Computed values

With r2SCAN+rVV10, we obtain for Si₂Cl₆/Si(110):H, with each top-layer Si bonded to a single H (non-dissociative adsorption, θ = 0.80 nm⁻²) (remark: not checked against measurements) an adsorption energy (negative if bound) of -0.37 eV. Calculations on HfI₄(ads) on a-SiO₂, Si-CH₃ site density 4.1 /nm² (non-dissociative adsorption, θ = 0.69 nm⁻²) with ωB97M-V//r2SCAN+rVV10 (remark: not checked against measurements; one small patch, and a learned potential made the glass; at best metastable, as a reacted form is lower in r2SCAN+rVV10) yield an adsorption energy (negative if bound) of -1.10 eV. With r2SCAN+rVV10, we obtain for SiCl₄ on alpha-Al₂O₃(0001) bearing 5.1 singly coordinated OH and 5.1 bridging OH per nm² (non-dissociative adsorption, θ = 0.73 nm⁻²) (remark: not checked against measurements; at best metastable, as a reacted form is lower in r2SCAN+rVV10) an adsorption energy (negative if bound) of -0.41 eV. Calculations on SF₆ on Ru(0001)-(1×1)-H with H in fcc hollow sites (non-dissociative adsorption, θ = 0.99 nm⁻²) with r2SCAN+rVV10 (remark: not checked against measurements) yield an adsorption energy (negative if bound) of -0.27 eV. With HSE06-D3//r2SCAN+rVV10, we obtain for CH₂ on amorphous HfO₂ with 6.7 OH/nm² (non-dissociative adsorption, θ = 0.84 nm⁻²) (remark: not checked against measurements; one small patch, and a learned potential made the glass; at best metastable, as a reacted form is lower in r2SCAN+rVV10; a bond of the surface opens) an adsorption energy (negative if bound) of -2.64 eV. Calculations on AlCl₃/Ge(100)-(2×1) with OH and H on opposite ends of each dimer and every OH on the same side of the row (non-dissociative adsorption, θ = 0.78 nm⁻²) with r2SCAN+rVV10 (remark: not checked against measurements; counts from the monomer, though the vapour can be largely dimers) yield an adsorption energy (negative if bound) of -2.37 eV. Calculations on clean TiN(100) with adsorbed NH (non-dissociative adsorption, θ = 0.86 nm⁻²) with vdW-DF2 (remark: the same calculation in r2SCAN+rVV10 missed its lab check; a bond of the surface opens) yield an adsorption energy (negative if bound) of -4.06 eV. Calculations on CO adsorbed on the Mo(110) surface with 10.7 preadsorbed CO per nm² (periodic surface cell of 1.12 square nanometres) with optB88-vdW//rev-vdW-DF2 (remark: the same calculation in rev-vdW-DF2 missed its lab check on clean surfaces) yield an adsorption energy E_ads (negative = bound) of -0.80 eV and a shift in adsorption energy vs. the clean surface (positive if weaker) of 1.11 eV. Calculations on trisilylamine adsorbed on hydroxylated wurtzite ZnO(10-10), with 3.0 terminal OH, 3.0 bridging OH and 3.0 H2O per nm² (non-dissociative adsorption, θ = 0.75 nm⁻²) with RPBE-D3//r2SCAN+rVV10 (remark: not checked against measurements; at best metastable, as a reacted form is lower in r2SCAN+rVV10) yield an adsorption energy (negative if bound) of -0.62 eV. Calculations on SiF4 adsorbed on chlorinated rutile TiO2(110), with 2.6 terminal Cl and 2.6 bridging Cl per nm² (coverage 0.87 per nm², intact) with r2SCAN+rVV10 (remark: not checked against measurements; depends on the slab's thickness; at best metastable, as a reacted form is lower in r2SCAN+rVV10) yield an adsorption energy (negative if bound) of -0.76 eV. With ωB97M-V//r2SCAN+rVV10, we obtain for the TMIn precursor adsorbed on a bare (101̄0)-oriented GaN substrate (non-dissociative adsorption, θ = 1.01 nm⁻²) (remark: not checked against measurements; at best metastable, as a reacted form is lower in r2SCAN+rVV10) an adsorption energy (negative if bound) of -1.87 eV. With RPBE-D3//r2SCAN+rVV10, we obtain for Cl₂ adsorbate on OH/NH-terminated β-Si₃N₄(0001) (6.0 OH nm⁻², 6.0 NH nm⁻²) (non-dissociative adsorption, θ = 0.67 nm⁻²) (remark: not checked against measurements; the surface is metastable, as it has a lower form) an adsorption energy (negative if bound) of -0.29 eV.